Calculated properties

boron nitride (space group #187), two-dimensional structure, 1 ML / rev-vdW-DF2 / ionisation energy: 5.97 eV